MgNb2O6 (magnesium niobate) (#60), Mg on the Nb site (Mg_Nb) / r²SCAN with HSE06 band edges (remark: further charges may be stable) / unpaired electrons (charge 0): 1 / unpaired electrons (charge -1): 0.00 / unpaired electrons (charge -2): 1 / unpaired electrons (charge -3): 0.00
ordered inverse spinel magnesium orthotitanate, vacancy on the O sublattice (V_O), crystallographic site 8d, x/a = 0.03, y/b = 0.26, z/c = 0.75 / r²SCAN with HSE06 band edges (remark: further charges may be stable) / emission width at 300 K (hole capture at charge +1): 0.77 eV
tetragonal erbium pyrogermanate, interstitial H atom (H_i), defect formation energy minimized over growth conditions / r²SCAN with HSE06 band edges / formation energy with Fermi level in mid gap: 0.44 eV
NaS2 (sodium tetrasulfide) (#122), (110) surface plane, top layer S, then 2 S, from the bulk band edges / r2SCAN meta-GGA / ionization energy: 6.0 eV
In0.75Y0.25N (#186), configurationally random alloy / r2SCAN meta-GGA / formation energy: -0.5 eV/atom
Cd4Te3S (Pmn21), F on Te's site, site 2a at 0 0.16 0.62, in the growth that favours it most / r²SCAN+rVV10 with HSE06 band edges / formation energy with Fermi level at valence band top (charge +1): 0.36 eV / formation energy with Fermi level at valence band top (charge 0): 1.89 eV / formation energy with Fermi level at valence band top (charge -1): 2.81 eV
TlYTe2(01-12) surface (#166), top layer Te, then TlY, from the bulk band edges / r²SCAN+rVV10 / electron affinity: 4.1 eV
Ruddlesden-Popper barium orthostannate, native O interstitial (O_i) / r²SCAN with HSE06 band edges (remark: further charges may be stable) / transition level above valence band (+1/0): 0.94 eV / transition level below conduction band (+1/0): 3.44 eV / transition level above valence band (0/-2): 2.75 eV / transition level below conduction band (0/-2): 1.63 eV
murdochite-type Mg6MnO8(100) surface, top layer Mg2MnO4, then O, from the bulk band edges / r²SCAN+U / ionization energy: 6.2 eV
Zr3SnO8 (P-43m), (100) surface, ending in 2 O over ZrSn, from the bulk band edges / HSE06 hybrid DFT / ionization energy: 8.6 eV
cubic antiperovskite copper palladium nitride(110) surface, top layer 2 Cu, then PdCuN / r2SCAN meta-GGA / work function: 4.5 eV
Ag2PdF6(001) surface (#136), top layer Ag, then 2 F, from the bulk band edges / HSE06 hybrid DFT / electron affinity: 5.0 eV
Zn2TeSe (#115), vacancy on the Te sublattice (V_Te) / DD-RSH-CAM (remark: further charges may be stable) / transition level above valence band (+2/0): 1.08 eV / transition level below conduction band (+2/0): 1.35 eV / transition level above valence band (0/-2): 1.88 eV / transition level below conduction band (0/-2): 0.55 eV
layered perovskite Ca3Ti2O7, Cl substituting for O (Cl_O), Wyckoff site 8b, x = 0.2, y = 0.19, z = 0.52 / HSE06 hybrid DFT / transition level above valence band (+1/0): 4.06 eV / transition level below conduction band (+1/0): 0.00 eV
CaCoNiSi2 (#119) / r2SCAN meta-GGA / formation energy: -0.6 eV/atom
Ba2CuAu (#160) / r²SCAN+rVV10 / formation energy: -0.4 eV/atom
Ag2AlBSe4 (#82), vacancy on the Se sublattice (V_Se) / r²SCAN with HSE06 band edges / unpaired electrons (charge +2): 0.00 / unpaired electrons (charge 0): 0.00 / unpaired electrons (charge -1): 1 / unpaired electrons (charge -2): 0.00
Ba2Y2O5 (#12), Y on the Ba site (Y_Ba) / HSE06 hybrid DFT / transition level above valence band (+1/0): 4.31 eV / transition level below conduction band (+1/0): 0.04 eV
Pr(SO4)Cl(010) surface (#14), top layer O (out of SO2), then Cl, SO (out of SO2), O, O, Pr, Pr, O, O and SO2, from the bulk band edges / HSE06 hybrid DFT (remark: 4f levels left out) / electron affinity: 3.2 eV
skutterudite LaPt4Ge12(211) surface, top layer Ge, then Ge and Ge / r2SCAN meta-GGA / work function: 4.7 eV
CuZn2AlSe4 (#121), vacancy on the Zn sublattice (V_Zn), defect formation energy minimized over growth conditions / r²SCAN with HSE06 band edges (remark: further charges may be stable) / formation energy with Fermi level in mid gap: 0.50 eV
cubic aluminum arsenide, defect pair of an interstitial H atom and C substituting for As (H_i–C_As) / r2SCAN meta-GGA / transition level above valence band (0/-2): 1.41 eV
YF3 (yttrium fluoride) (#62), Pt hopping between interstitial positions, orthorhombic, 2+ charge state / r2SCAN meta-GGA / migration barrier (along [0 1 0]): 1.61 eV / upper bound on the migration barrier (in all three dimensions): 2.13 eV
alpha-Al2O3 (R-3c), Ge on Al's site next to La on Al's site / r2SCAN meta-GGA / binding energy (positive if they attract) (Ge_Al(+1) + La_Al(+2) → Ge_Al–La_Al(+3)): -0.41 eV / binding energy (positive if they attract) (Ge_Al(+1) + La_Al(+1) → Ge_Al–La_Al(+2)): -0.06 eV / binding energy (positive if they attract) (Ge_Al(+1) + La_Al(0) → Ge_Al–La_Al(+1)): 0.34 eV / binding energy (positive if they attract) (Ge_Al(-1) + La_Al(0) → Ge_Al–La_Al(-1)): 0.30 eV
NaP15 (#2), interstitial H atom (H_i) / r²SCAN+rVV10 with HSE06 band edges / zero phonon line (electron capture at charge 0): 1.06 eV / relaxation energy (electron capture at charge 0): 0.95 eV
monoclinic hafnium oxide (#14), defect pair of Sn substituting for Hf and Ba substituting for Hf (Sn_Hf–Ba_Hf) / HSE06 hybrid DFT (remark: some electrons of Ba_Hf–Sn_Hf(-4) may be the host's own; the host may rearrange around Ba_Hf–Sn_Hf(-4)) / metastable transition level above valence band (-3/-4): 4.65 eV / metastable transition level below conduction band (-3/-4): 1.04 eV
Rb3MnH5(101) surface (#140), top layer a half-occupied layer of H, then H and Rb / r2SCAN meta-GGA / surface energy: 0.3 J/m2
Ti3GaN (Cmcm), (010) surface, ending in 1.5 Ga (out of 2 Ga) over 2 Ti and, on the other side, ending in 0.5 Ga (out of 2 Ga) over 2 Ti / r2SCAN meta-GGA / mean surface energy: 2.35 J/m² / mean tensile surface stress averaged over directions: 2.4 N/m
LaNiIn4(100) surface (#63), top layer LaNiIn4, then LaNiIn4 / r2SCAN meta-GGA / tensile surface stress averaged over directions: 1.7 N/m
Rb2ZnBr4 (rubidium tetrabromozincate) (#62), (010) surface plane, top layer Br, then Rb2ZnBr2, from the bulk band edges / HSE06 hybrid DFT / electron affinity: 2.4 eV
delta-germanium disulfide, F substituting for S (F_S), crystallographic site 16d, x/a = 0, y/b = 0.25, z/c = 0.01 / HSE06 hybrid DFT / transition level above valence band (+1/0): 1.79 eV / transition level below conduction band (+1/0): 1.56 eV / transition level above valence band (0/-1): 2.00 eV / transition level below conduction band (0/-1): 1.36 eV
HoAsO4 (I41/amd), Ho vacancy / r²SCAN with HSE06 band edges (remark: further charges may be stable) / unpaired electrons outside 4f shells (charge +1): 0.00 / unpaired electrons outside 4f shells (charge -1): 0.00 / unpaired electrons outside 4f shells (charge -2): 1 / unpaired electrons outside 4f shells (charge -3): 0.00